First-principles data

HSE06 run on α-alumina, H–Si defect pair (Hᵢ–Si_Al), charge -1, spin 1/2, about C3 symmetry, nucleus: Al with 6 O at 1.88 to 1.96 Å, 3.1 Å from the atom with the most spin (remark: the isotropic part lacks core polarization) finished: a_iso(²⁷Al) = -5.49 MHz, axial part b of the aluminum-27 hyperfine interaction (A∥ = A_iso + 2b) = 0.78 MHz
PBEsol on HSE06 geometries run on AlN (aluminum nitride), N-site As, charge +1, spin 1/2, about C3v symmetry, nucleus: Al with 4 N at 1.88 to 1.90 Å, 3.61 Å from the atom with the most spin, mean of 6 alike (remark: the isotropic part lacks core polarization) finished: a_iso(²⁷Al) = -1.87 MHz, axial part b of the aluminum-27 hyperfine interaction (A∥ = A_iso + 2b) = 0.27 MHz
HSE06 run on alpha-quartz SiO2 in P3221, Al on Si's site next to F on O's site, charge +1, spin 1/2, about C1 symmetry, nucleus: Al with 3 O at 1.65 to 1.72 Å and 1 F at 1.81 Å, part of the defect, 1.72 Å from the atom with the most spin (remark: HSE06, which gave the structure, may spread the hole too far; the isotropic part lacks core polarization) finished: a_iso(²⁷Al) = -37.9 MHz, axial part b of the aluminum-27 hyperfine interaction (A∥ = A_iso + 2b) = 0.96 MHz
r2SCAN on HSE06 geometries run on 4H-silicon carbide in P6₃mc, Si-site Al, 4H polytype, charge 0, spin 1/2, on the hexagonal site of Si, about C1 symmetry, nucleus: Al with 4 C at 1.97 to 2.01 Å, part of the defect, 2.01 Å from the atom with the most spin (remark: the cell is far too small for this state; sensitive to the k-mesh; rough, as it's sensitive to the k-mesh; the isotropic part lacks core polarization) finished: a_iso(²⁷Al) = -9.51 MHz, axial part b of the aluminum-27 hyperfine interaction (A∥ = A_iso + 2b) = 3.12 MHz